DFT results

r2SCAN + T-matrix and Boltzmann transport run on 3C-SiC (F-43m), Sn on C's site, charge +2, 2 unpaired electrons, no free-carrier scattering (remark: this method missed its lab check on dopants that give free carriers; the defect's scattering is probably a little low; leaves out scattering by the defect's spin or reorientation; may not be converged in the phonon mesh; rough, as it's largely extrapolated to long waves; rough, as its electronic state depends on the k-points) finished: kL (300 K, defect conc. 1e21 cm⁻³) = 47.1 W/m-K
HSE06 (partly with r2SCAN force constants) + T-matrix and Boltzmann transport run on zinc-blende Ge₀.₅Si₀.₅, W incorporated on the Ge sublattice (W_Ge), ordered model, q = -2, n_def = 1×10²⁰ cm⁻³, without phonon-carrier scattering (remark: the same calculation in r2SCAN missed its lab check on dopants that give free carriers; from a small supercell, whose images affect the defect strongly; the real, disordered material conducts heat much less well) finished: phonon thermal conductivity at 300 K with mean free paths limited to 20 nm by boundary scattering = 7.43 W/m-K, phonon thermal conductivity at 300 K with mean free paths limited to 100 nm by boundary scattering = 14.5 W/m-K, phonon thermal conductivity at 300 K with mean free paths limited to 1000 nm by boundary scattering = 24.8 W/m-K
HSE06 (partly with r2SCAN force constants) + T-matrix and Boltzmann transport run on rutile SnO2 (P42/mnm), interstitial Cu, charge +2, 1 unpaired electron, no free-carrier scattering, averaged over directions (remark: the same calculation in r2SCAN missed its lab check on dopants that give free carriers; the defect's scattering is probably a little low; leaves out scattering by the defect's spin or reorientation) finished: lattice thermal conductivity (LTC) with 1 × 10^17 defects/cm^3 at T = 300 K = 47.7 W/m-K, lattice component of the thermal conductivity at 300 K with 1 × 10¹⁸ defects per cm³ = 47.3 W/m-K, phonon thermal conductivity at 300 K and a defect density of 1 × 10¹⁹ cm⁻³ = 44.2 W/m-K, 300 K lattice thermal conductivity at a defect density of 1E20 cm-3 = 29.8 W/m-K, kL (300 K, defect conc. 1e21 cm⁻³) = 12.0 W/m-K
r2SCAN + T-matrix and Boltzmann transport run on alpha-Ga₂O₃ (R3̄c), La incorporated on the Ga sublattice (La_Ga), 1 x 10^20 uncharged defects per cm³, lanthanum relaxed away from the ideal site, mean over crystal directions (remark: this method missed its lab check; the change in the bonds probably reaches beyond the atoms calculated) finished: phonon thermal conductivity at 300 K with mean free paths limited to 20 nm by boundary scattering = 5.23 W/m-K, phonon thermal conductivity at 300 K with mean free paths limited to 100 nm by boundary scattering = 7.69 W/m-K, phonon thermal conductivity at 300 K with mean free paths limited to 1000 nm by boundary scattering = 11.1 W/m-K